DFT results

Mn-Co-Al compound MnCo₂Al₄ (R3̄m, No. 166); r²SCAN; shear modulus: 91.3 GPa; Young's modulus: 226 GPa; Poisson ratio: 0.24; density: 5.03 g/cm³; hydrostatic bulk modulus: 144 GPa; universal anisotropy index: 0.14